First-principles data

Crystal, System, Method, Remark, Result
"Cl-doped MgZnO2 (Pmc2₁), 6.25% Cl_O, 2.6×10²¹ cm⁻³", "ordered alloy, periodic array of neutral dopants, site beside 2 Mg and 2 Zn, at the undoped r2SCAN lattice, site symmetry m, no spin-orbit coupling", HSE06 on r2SCAN geometries, "this method missed its lab check; another form is close in energy, and other methods may prefer it", "calculated change in Eg on adding as many electrons to the undoped host in jellium -0.304 eV; increase in the optical gap ΔEg,opt (undoped host, equal electron density in jellium) 1.417 eV; optical effective mass of the undoped host with the same number of electrons added in a jellium background 0.547 m_0; Drude plasma frequency of the pristine host with the same electron concentration and a uniform compensating background 2.58 eV"
"In2O3 (cubic, Ia-3) with a substitutional Ta content of 4.8×10²⁰/cm³ (1.56% of In lattice sites)", "ordered array of neutral impurities, 6 nearest-neighbor O, pure host's r2SCAN lattice, local symmetry 2, spin-orbit coupling neglected", TASK on r2SCAN geometries, "the same calculation in HSE06 missed its lab check; another form is close in energy, and other methods may prefer it", "calculated change in Eg on adding as many electrons to the undoped host in jellium -0.051 eV; increase in the optical gap ΔEg,opt (undoped host, equal electron density in jellium) 1.086 eV; optical effective mass of the undoped host with the same number of electrons added in a jellium background 0.395 m_0; Drude plasma frequency of the pristine host with the same electron concentration and a uniform compensating background 1.83 eV"
"InAlP2:Cd (P-4m2, [Cd] = 3.4×10²⁰ cm⁻³, 3.12% of Al sites)", "non-SOC calculation, ordered alloy host at its undoped r2SCAN lattice constants, periodic neutral impurity array", TASK on r2SCAN geometries, the same calculation in HSE06 missed its lab check; the band edge that is followed isn't the host's outermost in this method, "calculated host band gap change from the same number of free holes alone (jellium countercharge, no dopant atoms) 0.016 eV"
InSb (F-43m) with Si on 6.25% of the Sb sites (9.0×10²⁰ cm⁻³), "periodic array of neutral dopants, at the undoped r2SCAN+rVV10 lattice, no spin-orbit coupling", TASK on r2SCAN geometries, the same calculation in HSE06 missed its lab check, "calculated host band gap change from the same number of free holes alone (jellium countercharge, no dopant atoms) 0.007 eV; absorption-edge upshift ΔE (undoped host + jellium, same hole concentration p) 0.629 eV; optical mass of the pristine host at the same hole density with compensating jellium 0.390 m_0; unscreened Drude plasma frequency of the pure host with equivalent jellium-compensated hole doping 1.79 eV"